Calculated properties

| Formula | Space group | Case | Theory | Computed E_g [eV] |
|---|---|---|---|---|
| RhNi4Al5 | P3m1 | at 2 GPa | HSE06 | 0.00 |